Calculated properties

r²SCAN gives TmFe3Si2 [Pmmn] a modulus of elasticity in shear of 67 GPa and a Young modulus of 170 GPa.
r²SCAN predicts that O₉Sc₂Sn₃ [P6₃/mcm] has a high-frequency dielectric constant ε_∞ (r2SCAN) of 4.18.
r²SCAN predicts that Rh₃ScSn₂ [P3̄m1] has a heat of formation of -0.73 eV/atom.
r²SCAN gives Be₂P₃Pb₂Sb [C2] a heat of formation of -0.03 eV/atom.